DFT results

Ti3IrC2 [P6_3/mmc, No. 194]
functional: r2SCAN
formation enthalpy: -0.90 eV per atom